First-principles data

DFT-r2SCAN run on Cs5PtAu2 in Pbam, #55 finished: Pt-5d N(EF) per eV per Pt atom = 0.042, Au-5d N(EF) per eV per Au atom = 0.007